{"formula": "amorphous InGaZnO4 of low density (5.53 g/cm³)", "case": "O atom (bonded to 1 In, 1 Ga and 1 Zn; 3.50 Å from the defect) at interstitial H (charge +1; as a hydroxyl; nearest metals Ga at 2.3 Å, In at 2.8 Å, In at 2.9 Å, In at 3.2 Å and In at 3.3 Å)", "xc": "HSE06 on r2SCAN geometries", "remark": "such values missed their lab check; a learned potential made the glass", "quadrupole coupling C_Q of ¹⁷O [MHz]": 5.96}